Calculated properties

## gaseous ZrCpCl3⁺, doublet, cation of: trichloro(cyclopentadienyl)zirconium
ωB97X-D3(BJ) results
shortest Zr-C distance (center to ligand): 2.572 Å
longest Zr-C distance (center to ligand): 2.645 Å
shortest Zr-Cl distance (center to ligand): 2.294 Å
longest Zr-Cl distance (center to ligand): 2.299 Å
smallest Cl-Zr-Cl angle: 107 degrees
largest Cl-Zr-Cl angle: 112 degrees

## yttrium-doped tetragonal Hf0.5Zr0.5O2 (space group P42/nmc) with Y on 6.25% of its cation sites and compensating vacancies on 1.56% of its O sites, zero external stress, random alloy modelled by one Hf15Zr15Y2O63 SQS
r2SCAN+rVV10 results
effective coordination number of Y: 7.7
mean bond length of Y: 2.313 Å
effective coordination number of Hf: 6.6
mean bond length of Hf: 2.138 Å
effective coordination number of Zr: 6.9
mean bond length of Zr: 2.162 Å

## W2N (I41/amd, tetragonal), Al diffusing interstitially
optB86b-vdW on r2SCAN geometries results
remark: not checked against measurements; the host's order may not be its lowest; a lower, wholly distorted structure isn't counted
migration barrier (in all three dimensions): 1.15 eV
solution energy at the highest saddle (against bulk Al): 7.25 eV
energy of the true interstitial above the lowest form, where it takes a host atom's site: 0.16 eV
migration barrier as a true interstitial, never resting on a host atom's site: 0.99 eV

## silicon as an impurity at the Σ = 11 (332) symmetrical tilt boundary about [1-10] in b.c.c. molybdenum, segregant areal density 1.07 nm^-2
RPBE results
remark: the same calculation in r2SCAN missed its lab check
segregation energy from its most stable site in bulk Mo (negative if bound) (most stable site): -0.57 eV

## TaSi2 (P6222, hexagonal), Li dissolved, chemical potentials bounded by the elemental phases or spontaneous vacancy formation, competing compounds not considered
r²SCAN results
remark: not checked against measurements
equilibrium activation energy of diffusion as an interstitial, from its most stable site (Ta-rich): 3.90 eV
equilibrium activation energy of diffusion as an interstitial, from its most stable site (Si-rich): 3.22 eV

## oxygen vacancy in 1:2:1 amorphous In-Ga-Zn oxide (In:Ga:Zn cation ratio), 171-atom cell, configuration 2
DD-PBE0 + transition-state theory with r2SCAN prefactors results
remark: a learned potential made the glass; not checked against measurements; corrected for the glass's own relaxation
activation energy of the defect's diffusivity (charge +2, 100 to 400 °C): 1.16 eV
log10 of the diffusivity's Arrhenius prefactor in cm²/s (charge +2, 100 to 400 °C): -3.1

## decomposition CH2NH* → CHNH* + H* over Si-terminated IrSi(011), indexed with b < a < c
harmonic transition-state theory on r2SCAN+rVV10//rev-vdW-DF2 results
remark: the same calculation in rev-vdW-DF2 missed its lab check on barriers
log10 of the forward rate constant in s⁻¹ (200 °C): 10.0
log10 of the forward rate constant in s⁻¹ (300 °C): 10.6
log10 of the forward rate constant in s⁻¹ (400 °C): 11.0
log10 of the backward rate constant in s⁻¹ (300 °C, per site at unit coverages): 6.2
log10 of the reaction probability per collision from the gas (300 °C): 0.0

## an O vacancy near the interface of amorphous HfO2 on amorphous InGaZnO4, 5.7 Å into the amorphous HfO2 from interface 1, total charge +2, reaction: H in the O vacancy + H on a nearby anion → the vacancy + H2
r2SCAN + harmonic transition-state theory results
remark: one path at one site in one model; the reactants have a lower arrangement; only H's modes are counted; no tunnelling; not checked against measurements
kinetic isotope effect on the forward rate, hydrogen over deuterium (at 125 °C): 3.3
kinetic isotope effect on the forward rate, hydrogen over deuterium (at 400 °C): 2.2